Computed values

| crystal | symmetry | case | theory | result |
|---|---|---|---|---|
| BaN2 | C2/c | neutral Ba vacancy, Ba-rich | DFT (r2SCAN) | unrelaxed formation energy 3.51 eV; change of net moment 0.3 μB |
| Gd2SiCl2 | P-3m1 | - | r2SCAN+rVV10 | formation energy -1.81 eV/atom |
| cubic In2O3 | - | complex formed by a native O interstitial and Ga substituting for In | PBE0 | transition level above valence band (+2/+1) 1.10 eV; transition level above valence band (+1/0) 1.50 eV |
| K2CdSb(SH)S3(011) | P-1 | terminated by K over SH and S | r2SCAN+rVV10 | tensile surface stress averaged over directions 0.0 N/m |